DFT-r2SCAN run on NiRhNb6 [Pm-3] finished: average DOS within approximately ±0.4 eV of the Fermi level = 0.897 states/eV per atom
DFT-r2SCAN run on In6AsSb5 [P4mm], point defect Cd_In (next to 2 In and 8 Sb), 1 in 12 finished: average DOS within approximately ±0.4 eV of the Fermi level = 0.354 states/eV per atom
HSE03 run on GaCo4Se8 [I-4m2], point defect Te_Se (4-fold site), 1 in 16 finished: average DOS within approximately ±0.4 eV of the Fermi level = 0.316 states/eV per atom
DFT-r2SCAN run on La6As2P3Se [P-1], point defect H_i^0, 36-atom cell finished: average DOS within approximately ±0.4 eV of the Fermi level = 0.183 states/eV per atom
DFT-r2SCAN run on Ni2InBiO6 [R3], point defect Mg_Bi, 1 in 4 finished: average DOS within approximately ±0.4 eV of the Fermi level = 0.209 states/eV per atom, spin polarization around the Fermi energy = 39.13 %, net spin magnetisation per cell = 7.022 Bohr magnetons, largest atomic spin magnetic moment = 1.440 Bohr magnetons
DFT (LDA) run on SnZr6Mg [P-6m2], point defect V_Zr^0 (site 2 of 2), 24-atom cell finished: average DOS within approximately ±0.4 eV of the Fermi level = 1.036 states/eV per atom
r2SCAN+SOC run on GaPtSc [P-6m2], point defect Mg_Sc, 1 in 12 finished: average DOS within approximately ±0.4 eV of the Fermi level = 0.531 states/eV per atom
r2SCAN+SOC run on dititanium carbide (Ti2C) [I4_1/amd], point defect Ru_Ti, 1 in 16 finished: average DOS within approximately ±0.4 eV of the Fermi level = 0.646 states/eV per atom
DFT-HSE06 run on Cu4O3 [I41/amd], P substituting for O (site 1 of 2), 1 in 12 (remark: doubtful: the average over energy may be far from the value at the Fermi level itself, and can even change the other way) finished: average DOS within approximately ±0.4 eV of the Fermi level = 0.091 states/eV per atom, spin polarization around the Fermi energy = -52.84 %
MS0 run on BaHfAs2 [C2/m] finished: average DOS within approximately ±0.4 eV of the Fermi level = 0.160 states/eV per atom
DFT-HSE06 run on Cu2Ni5La5 [C2/m], point defect Sr_La (11-fold site), 1 in 15 finished: average DOS within approximately ±0.4 eV of the Fermi level = 0.511 states/eV per atom
optB88-vdW run on Hf2V3Fe [R-3m], Zr substituting for Hf, 1 in 8 finished: average DOS within approximately ±0.4 eV of the Fermi level = 1.045 states/eV per atom